Computed values

Formula	Symmetry	System	Theory	Remark	Substitution energy E_sub [eV]
Pd₄Ni₂Ge₂Si	Amm2	zinc on the palladium site (site 1 of 3), 1 of 16 replaced	optB88-vdW	doubtful: it includes the strain energy of another functional's geometry	0.80
Cd3HgTe4	Amm2	In substituting for Hg, 1 in 4	r2SCAN+SOC	doubtful: it includes the strain energy of another functional's geometry	0.04